Calculations on SnRuAs2 [R3m] with DFT (PBEsol) yield an atomic volume of 24 A^3/atom. With DFT (PBE), we obtain for Ga3PBiSb [P3m1, #156] an atomic volume of 28 A^3/atom. With DFT (PBE), we obtain for TaCr5N6 [P-6m2, #187] (at 12 GPa) an atomic volume of 8 A^3/atom. With PET-OMat-S (machine-learned potential), we obtain for ordered GaP0.6As0.4 [R3m, #160] (-3% uniaxial strain along [1-100]) an atomic volume of 22 A^3/atom.